Simulation summary

* ordered SrHf0.5Zr0.5O3 (I4/m): HSE06 hybrid DFT theoretical least direct gap 5.53 eV, density 6.53 g/cm³
* trilithium heptaphosphide (Li3P7) (R3c): HSE06 hybrid DFT theoretical least direct gap 3.06 eV
* Tl3BiCl6 (P4_2/m): HSE06 hybrid DFT theoretical least direct gap 3.69 eV
* lithium chromate (Li2CrO4) (Cmcm): HSE06 hybrid DFT theoretical least direct gap 3.88 eV
* PbB6O10 (C2/c): HSE06 hybrid DFT theoretical least direct gap 5.36 eV, density 3.57 g/cm³
* YWN3 (P2_12_12_1): HSE06 hybrid DFT theoretical least direct gap 1.63 eV
* NaLiS (P4/nmm): HSE06 hybrid DFT theoretical least direct gap 4.20 eV, density 1.97 g/cm³, energy above competing phases -8 meV/atom
* NaBeAs (Pnma): HSEsol theoretical least direct gap 2.16 eV, density 3.74 g/cm³, energy above competing phases 89 meV/atom [measured: NaBeAs (Ni2In type, P63/mmc): density = 3.16 g/cm³ (directly measured density)]
* Si2H5Cl3 (P1): r2SCAN+D4 theoretical least direct gap 6.06 eV
* TlSrCl3 (Pnma): HSE06 hybrid DFT theoretical least direct gap 5.22 eV
* SrMn2SbAs (I4mm): r2SCAN meta-GGA theoretical least direct gap 0.71 eV
* NiCrVO5 (C2/c): r2SCAN+U theoretical least direct gap 1.84 eV